- Hf2Ni3CuAl2(11-20) (space group P3m1), 6.1 Å thick film: hybrid DFT (HSE06) D(E) averaged from about 0.2 eV below to about 0.2 eV above EF 0.590 states/eV per atom
- La3Ni2Ge2 (space group Immm), (100) surface, 4.3 Å film: DFT (r2SCAN) avg. NN distance rNN 2.588 Å, separation of the film's two opposite outermost atomic planes 2.383 Å, minimum distance between any two atoms 2.285 Å
- CaFeO2Cl (space group C2/m): B3LYP (remark: not the ground state) calculated widest gap in the density of states around EF 2.726 eV, calculated energy of the lowest unoccupied state relative to the highest occupied state 2.726 eV, maximum local spin moment 4.109 μ_B
- MoCo5Pt6(001) (space group Immm), 11.3 Å thick film: DFT (PBEsol) avg. NN distance rNN 2.564 Å, separation of the film's two opposite outermost atomic planes 9.392 Å, minimum distance between any two atoms 2.458 Å
- LiCaUF8 (space group I-4): DFT (r2SCAN) maximum local spin moment 1.009 μ_B
- Hf2N (space group Pnnm), (001) surface, 8.0 Å film: HISS+SOC (remark: doubtful: it includes the strain energy of another functional's geometry) surface energy σ 2.6 J/m^2
- TaMo3S7Te (space group P3m1), V_S× center (site 1 of 7), pure-element reservoirs, 36-atom supercell: r2SCAN+SOC (remark: doubtful: it includes the strain energy of another functional's geometry) defect formation energy 3.0 eV
- LaBi2Sn3O6Br3 (space group Cm): DFT (r2SCAN) volume per atom 20 Å^3/atom
- Zr4InSiC2 (space group P-6m2): PET-OMat-S (machine-learned potential) volume per atom 17 Å^3/atom
- Ti3W(001) (space group Cmcm), 6.6 Å thick film: r2SCAN+SOC surface energy σ 2.2 J/m^2
- Pd2Si (space group P31m), Sn substituting for Pd (4-fold site), 1 in 18: DFT (r2SCAN) unit-cell parameter a 6.637 Å, c 3.416 Å, average distance from the dopant site to its 4 nearest neighbors 2.711 Å, change in cell volume per atom 2.649 %
- W2TiMoTe8 (space group P1), neutral Te vacancy (site 3 of 4), 24-atom cell: DFT (r2SCAN) D(E) averaged from about 0.4 eV below to about 0.4 eV above EF 0.479 states/eV per atom